Simulation summary

formula; space group; case; method; remark; surface energy [J/m2]
Si4CGe3 (100); No. 121; 5.2-Å-thick slab; PBEsol; -; 1.23
Ti2MoSb; P4/mmm; (110) surface, 9.6 Å film; PBEsol; -; 1.42
C40 titanium disilicide (0001); -; 6.5-Å-thick slab; r²SCAN; -; 1.94
intermetallic RuRh2Co2Al5 (010); No. 8; 8.2-Å-thick slab; HSE06; doubtful: it includes the strain energy of another functional's geometry; 2.50